Simulation summary

| Formula | Symmetry | Theory | Result |
|---|---|---|---|
| AlTa3N4 | Pm-3m | r2SCAN | calculated density 12.57 g/cc; formation energy with respect to competing phases 570 meV/atom; cohesive energy per atom 6.68 eV/atom; Fermi-level density of states 0.44 per eV per atom |
| fcc Cu(111)/tetragonal ScPO4(100) | - | r²SCAN+rVV10 | smallest cross-interface atomic separation 2.07 Å; dipole potential step across the interface 0.452 eV |